We ran r²SCAN on As6 Ca10 O25 (space group P-6, no. 174) and found that its density is 3.57 g cm⁻³, its decomposition energy ΔEd (compound minus competing phases) is 11 meV per atom and its atomisation energy per atom is 5.18 eV per atom. We ran r²SCAN+rVV10 on Fe1 S1 Se15 W7 (space group Cm, no. 8) and found that its formation energy is -0.53 eV per atom. We ran r²SCAN+U on Fe2 K2 O16 Si5 Sn1 (space group P1, no. 1) and found that its maximum local magnetic moment is 3.83 μ_B, its magnetization is 0.00 T and its magnetic energy difference ΔE = E_other − EFM (lowest-energy other order) is -4.7 meV per magnetic atom. When Sc6As5Se (space group P-6m2) is calculated with r²SCAN, the volume per atom is 20.7 Å³/atom.